First-principles data

Compound; Symmetry; Method; Magnetization M [μB/atom]
Bi4Ce2Zn; P-4m2, tetragonal; r2SCAN+rVV10; 0.01